First-principles data

A Ge_Ga center in GaAl₂BAs₄ (Pmm2) (1/4 substitution) was studied in PET-OMat-S (machine-learned potential), where its substitution energy equals 1.03 eV. Within r2SCAN+SOC, a Mg_In center in ScZr₉In₂ (P4/mmm) (1/8 substitution) (remark: doubtful: it includes the strain energy of another functional's geometry) is found to have a substitution energy of 1.28 eV. A Cd_Al center (next to 8 Al and 4 W) in Ti₂WAgAl₈ (P4mm) (1/16 substitution) was studied in MS0 (remark: doubtful: it includes the strain energy of another functional's geometry), where its substitution energy equals 0.76 eV. A Ru_Mo center in hexagonal MoP (1/27 substitution) was studied in r2SCAN-L (remark: doubtful: it includes the strain energy of another functional's geometry), where its substitution energy equals 0.84 eV.